{"formula": "clean RuAl(110)", "case": "surface Ru atom (bonded to 6 Al and 4 Ru, and to S of the adsorbate; 0.1 Å above the adsorbate-free surface's top heavy atom) beside reacted MeSH (split into CH3S (on Ru) and H (on Ru)), surface concentration Γ = 1.00 nm⁻²", "xc": "PBEsol ΔSCF on r²SCAN+rVV10 geometries", "remark": "its lab check passed, but had no case like this; other products may be lower", "core-level Ru 3d5/2 binding-energy shift (relative to the substrate's own line) [eV]": 0.30}